NpCuAs2 (space group P4/nmm, No. 129) was studied in r2SCAN meta-GGA, where its magnetization M equals 0.0 μB/atom. NaSr3FeO6 (space group R-3c, No. 167) was studied in r2SCAN+U, where its heat of formation equals -2.4 eV per atom. Within r2SCAN + SOC, CaAl2O4 (calcium monoaluminate) (space group P21, No. 4) is found to have a spin-splitting energy ΔE (VB) of 0.00 meV and a CB spin splitting of 0.00 meV. WRuB (space group C2/m, No. 12) was studied in r2SCAN meta-GGA, where its wavelength at the reflectance minimum equals 700 nm and its reflectivity at the bottom of the spectral dip equals 52 %. Within r2SCAN+U, KFe3(SeO4)2(OH)6 (space group R-3m, No. 166) is found to have an average atomic basin volume of potassium from Bader analysis of 17.7 Å^3, an average atomic basin volume of iron from Bader analysis of 7.6 Å^3, an average atomic basin volume of hydrogen from Bader analysis of 1.9 Å^3, an average atomic basin volume of selenium from Bader analysis of 8.3 Å^3 and an average atomic basin volume of oxygen from Bader analysis of 15.0 Å^3. Ba5Si2Te (space group I4/mcm, No. 140) was studied in r2SCAN meta-GGA, where its occupation n_5p per Te atom equals 5.3 and its barycentre of the filled part of the Te 5p band referenced to the Fermi energy equals -3.86 eV. Within r2SCAN meta-GGA, Ni3Cu3Zn2 (space group Pmmm) is found to have an elastic stiffness C11 of 226 GPa, an elastic stiffness C12 of 136 GPa, an elastic stiffness C13 of 162 GPa, an elastic stiffness C22 of 232 GPa, an elastic stiffness C23 of 153 GPa and an elastic stiffness C33 of 208 GPa. BiMgCoO5 (space group P21/c, No. 14) was studied in r2SCAN+U, where its magnitude of the Co spin magnetic moment with spin-orbit coupling equals 2.88 μ_B. Within r2SCAN meta-GGA, HgP2 (space group P43212, No. 96) is found to have an E_coh of 2.42 eV per atom, a ρ of 6.31 g cm⁻³ and a SOC-corrected formation energy of -0.034 eV per atom. La2FeSi2 (space group C2/m, No. 12) was studied in r2SCAN meta-GGA, where its La 5d PDOS at EF (states/eV/La atom) equals 0.53, its La 4f PDOS at EF (states/eV/La atom) equals 0.065, its Fe 3d PDOS at EF (states/eV/Fe atom) equals 0.91 and its Si 3p PDOS at EF (states/eV/Si atom) equals 0.14. W2FeB2 (space group P4/mbm, No. 127) was studied in r2SCAN meta-GGA, where its magnitude of the Fe spin magnetic moment with spin-orbit coupling equals 2.38 μ_B. LiScSe2 (space group R-3m) was studied in r2SCAN shifted to the HSE06 gap, where its calculated E_onset − Eg equals 1.00 eV, its direct absorption onset at α = 10 μm⁻¹ equals 3.12 eV, its linear absorption coefficient (direct transitions, 589 nm) equals 0.00 per μm and its ideal solar cell efficiency η (thickness L = 0.5 μm, direct absorption) equals 2.8 %. MnPd3 (space group I4/mmm, No. 139) was studied in r2SCAN meta-GGA, where its magnetization M equals 0.0 μB/atom. Within r2SCAN meta-GGA, Pt3Ge (space group Cmcm, No. 63) is found to have a CIELAB lightness of 80, an a* value of 0.00, a CIELAB b* (+ yellow, − blue) of 4 and a CIELAB chroma of 4. Sn2WO5 (space group P21/c, No. 14) was studied in HSE06 hybrid DFT, where its calculated lowest direct bandgap equals 2.91 eV and its calculated band-gap energy (incl. SOC) equals 2.83 eV. Pt4Ag (space group Immm, No. 71) was studied in r2SCAN meta-GGA, where its unscreened plasma frequency equals 5.21 eV, its rms Fermi velocity ⟨v_F²⟩^(1/2) equals 3.67 ×10⁵ m/s, its ρ0 × λ equals 8.53 ×10⁻¹⁶ Ω m², its ωp,min equals 3.61 eV, its largest principal plasma frequency equals 6.43 eV and its ρλ product along the best axis equals 5.96 ×10⁻¹⁶ Ω m². Rb2Pb(SeO4)2 (space group R-3m, No. 166) was studied in r2SCAN + SOC, where its spin-splitting energy ΔE (VB) equals 0.00 meV, its valence-band linear Rashba/Dresselhaus spin-splitting coefficient equals 0.00 eV Å, its CB spin splitting equals 0.00 meV and its conduction band spin splitting parameter αc equals 0.00 eV Å. Within r2SCAN+U, Y2Co(SO4)2(TeO3)2 (space group P-1, No. 2) is found to have an effective electron mass at 4° to the a direction of 4.5 m_e and an electron effective mass along an axis tilted 11 degrees from [111] of 48 m_e. BaPdZn2Ga (space group Imm2, No. 44) was studied in r2SCAN meta-GGA, where its spectral width of the indefinite-permittivity range equals 0.00 eV and its mean ε2 over 800–2500 nm (interband only, no Drude term) equals 34. Within r2SCAN+U, MgFeVO4 (space group P41) is found to have an electron band mass of 3.40 m_e. Within r2SCAN+rVV10, TaNbSe4 (space group P-6m2, No. 187) is found to have a saturation magnetization of 0.14 T and a spin polarization P at the Fermi energy of -39 %. La2Ag3AuGa4 (space group P-4m2, No. 115) was studied in r2SCAN meta-GGA, where its bare Drude plasma energy equals 4.94 eV, its lowest of the three principal unscreened plasma energies equals 4.21 eV, its lowest plasmon frequency equals 11.85 eV, its plasmonic FOM (−Re ε/Im ε) at 633 nm equals 0.62, its solar absorptivity of the opaque material equals 37 % and its fraction of daylight transmitted by a 10-nm-thick film equals 34 %. Within r2SCAN meta-GGA, TaNbP (space group Pnma) is found to have a Ta 5d PDOS at EF (states/eV/Ta atom) of 0.54, a Nb 4d PDOS at EF (states/eV/Nb atom) of 0.75 and a P 3p PDOS at EF (states/eV/P atom) of 0.089. Sn2AsP (space group R3m, No. 160) was studied in r2SCAN+rVV10, where its in-plane (ab) electron effective mass equals 0.36 m_e and its conduction-band effective mass along c equals 0.49 m_e. Within r2SCAN meta-GGA, Mg2Au3 (space group I4/mmm, No. 139) is found to have a bare Drude plasma energy of 7.27 eV, a lowest of the three principal unscreened plasma energies of 6.59 eV, a plasmonic FOM (−Re ε/Im ε) at 633 nm of 1.7, a solar absorptivity of the opaque material of 20 %, a fraction of daylight transmitted by a 10-nm-thick film of 31 % and a spectral width of the indefinite-permittivity range of 0.00 eV. In5GaBi (space group P4/mmm, No. 123) was studied in r2SCAN meta-GGA, where its average atomic basin volume of indium from Bader analysis equals 26.9 Å^3, its average atomic basin volume of gallium from Bader analysis equals 22.1 Å^3 and its average atomic basin volume of bismuth from Bader analysis equals 32.1 Å^3. Within r2SCAN+rVV10, Zr3Se4 (space group P63/m, No. 176) is found to have a wavelength at the reflectance minimum of 600 nm and a reflectivity at the bottom of the spectral dip of 26 %. Pt8Cu2In (space group C2/m, No. 12) was studied in r2SCAN meta-GGA, where its D(EF) equals 0.70 per eV per atom. TiNbIr2 (space group P4/mmm, No. 123) was studied in r2SCAN meta-GGA, where its B0 equals 261 GPa. Within r2SCAN+rVV10, Y5Al2Sb2 (space group Cmce, No. 64) is found to have an Y 4d PDOS at EF (states/eV/Y atom) of 0.64, an Al 3p PDOS at EF (states/eV/Al atom) of 0.11, a Sb 5s PDOS at EF (states/eV/Sb atom) of 0.005 and a Sb 5p PDOS at EF (states/eV/Sb atom) of 0.033. KAc2Cl7 (space group R-3m, No. 166) was studied in HSE06 hybrid DFT, where its calculated bandgap energy equals 6.4 eV. CaMgGe (space group P4/nmm, No. 129) was studied in r2SCAN meta-GGA, where its electron band mass equals 0.48 m_e.